First-principles data

The (010) surface of Ga2Al3NP4 (Cm) (3.7 Å film) was studied in PBEsol, where its valence band maximum below the vacuum level equals 5.9 eV.
Zn2CdS2Se (11-20) (P3m1, no. 156) (7.9 Å thick layer) was studied in vdW-DF, where its valence band maximum below the vacuum level equals 6.0 eV.
thortveitite-type indium germanate (1 1 0) (5.2 Å thick layer) was studied in vdW-DF2, where its valence band maximum below the vacuum level equals 7.6 eV.
ordered Ga0.5Al0.5Sb (1 0 0) (P-4m2, no. 115) (10.9 Å thick layer) was studied in PBEsol, where its valence band maximum below the vacuum level equals 4.7 eV.
Within HSE06, a sheet of TlIn2I3 is found to have a valence band maximum below the vacuum level of 5.3 eV.
A 2D sheet of ordered Hf0.5Zr0.5Se0.75S1.25 was studied in TPSS, where its valence band maximum below the vacuum level equals 6.1 eV.
Within PBEsol, ordered Ge0.5Si0.5O2 (1 0 0) (Cmmm, no. 65) (12.1 Å thick layer) is found to have a valence band maximum below the vacuum level of 8.1 eV.
α-cristobalite germania (1 0 0) (P41212, no. 92) (7.4 Å thick layer) was studied in HSE06@PBE, where its valence band maximum below the vacuum level equals 8.9 eV.
ordered AlP0.5Sb0.5 (11-20) (R3m, no. 160) (8.2 Å thick layer) was studied in HSE06, where its valence band maximum below the vacuum level equals 5.5 eV.
Al2InYN4 (11-20) (R3m, no. 160) (6.3 Å thick layer) was studied in PBEsol, where its valence band maximum below the vacuum level equals 4.3 eV.
A 2D sheet of ordered Ga0.5Al0.5Te (P3m1, no. 156) (1-layer-thick film) was studied in PBE+D3 (remark: doubtful), where its valence band maximum below the vacuum level equals 5.1 eV.
Within HSE06@PBE, a (100) film of RbGaF4 (about 7 Å thick (on the ordered crystal's own axes), with Cl for the outermost F) is found to have a valence band maximum below the vacuum level of 9.2 eV.
Within r2SCAN, ordered Sn0.5Ge0.5O2 (0 1 0) (Cmmm, no. 65) (13.1 Å thick layer) is found to have a valence band maximum below the vacuum level of 7.8 eV.
A 2D sheet of ZrSSe (P3m1, no. 156) (layer count 4) was studied in PBE+D3(BJ) (remark: doubtful), where its valence band maximum below the vacuum level equals 5.8 eV.
zinc-blende tin carbide (1 1 0) (H-terminated 3.6 Å slab) was studied in PBEsol, where its valence band maximum below the vacuum level equals 5.0 eV.
Within r2SCAN, the (010) surface of BaZnF4 (Cmc21) (7.3 Å film) is found to have a valence band maximum below the vacuum level of 7.6 eV.